Simulation summary

Crystal & Theory & Remark & Log10 of the forward rate constant in s⁻¹ (200 °C, per site at unit coverages) & Log10 of the forward rate constant in s⁻¹ (300 °C, per site at unit coverages) & Log10 of the forward rate constant in s⁻¹ (400 °C, per site at unit coverages) & Log10 of the backward rate constant in s⁻¹ (300 °C, per site at unit coverages) \\
\hline
the reaction cyclo[C(CH)CCCHCH(O)]* + O* → cyclo[C(CH)CCCCH(O)]* + OH* on Ir(100) & harmonic transition-state theory on rev-vdW-DF2 & this method missed its lab check on barriers & -1.6 & 0.9 & 2.7 & 4.2 \\